outward hopping of atomic C at the Ir(111) facet (1.7 C atoms/nm², from the lowest-energy site at a depth of 2.15–4.3 Å to the lowest-energy site within 2.15 Å below the surface) was studied in r2SCAN+rVV10 on rescaled rev-vdW-DF2 geometries, where its overall classical barrier height (ZPE excluded) equals 2.36 eV. Within PBEsol on r2SCAN geometries, Co migration by the vacancy mechanism in Re (P63/mmc) (on Re's site, paired with a vacancy of Re) (remark: the same calculation in r2SCAN missed its lab check on differences between solutes) is found to have a diffusion activation energy at the equilibrium vacancy concentration of 5.47 eV and an activation energy of diffusion at a fixed vacancy concentration of 1.98 eV. the gas-phase reaction PH2(NiPr2) → PH3 + iPrN=CMe2 was studied in CCSD(T)//PBE0-D3(BJ) (remark: not checked against measurements), where its reaction enthalpy at 298 K equals 44.8 kJ/mol. Within r2SCAN+rVV10, SiHMe3 adsorbed on 4H-SiC(0001), with one H on each top Si atom (undissociated, 1.02 molecules/nm²) (remark: not checked against measurements) is found to have an adsorption energy (negative if bound) of -0.25 eV.